Crystal; Case; Functional; Remark; Shortest bond length Hf-O [Å]; Longest bond length Hf-O [Å]; Bond length Hf-O (to the adsorbate) [Å]
am-HfO2 with a surface OH concentration of 6.7 per nm²; "surface Hf atom (bonded to 6 O, and to O of the adsorbate; 3.0 Å below the adsorbate-free surface's top heavy atom) beside intact adsorbed H2O, coverage 0.84 per nm²"; r2SCAN+rVV10; one small patch, and a learned potential made the glass; 2.03; 2.38; 2.33